compound	case	method	remark	net Bader charge of the oxygen atom in the ground state [e]	Q_Bader of O (final state, incl. core-hole charge) [e]
silanol-terminated SiO2 (α-cristobalite, (101) face) with 4.9 single ≡Si–OH sites per nm²	surface O atom (bonded to Si, and to Hf of the adsorbate; 0.3 Å below the adsorbate-free surface's top heavy atom) beside the adsorbed product of the step O-H* + HfCl4 → O-HfCl3* + HCl, adsorption density 0.61 nm⁻²	r2SCAN on r2SCAN+rVV10 geometries	the product may have lower forms	-1.42	-0.82